Calculated properties

compound & case & method & remark & ¹⁷O quadrupole coupling constant (C_Q) [MHz] & ηQ \\
\hline
low-density non-crystalline InGaZnO4 (mass density 5.24 g/cm³) & O atom (bonded to 3 In; 3.76 Å from the defect) at an O vacancy (charge +2; the missing O was bonded to 1 In, 1 Ga and 1 Zn; nearest metals In at 2.5 Å, Zn at 2.7 Å, Ga at 2.8 Å, Zn at 3.0 Å and In at 3.1 Å) & r2SCAN & such values missed their lab check; a learned potential made the glass & 4.73 & 0.64 \\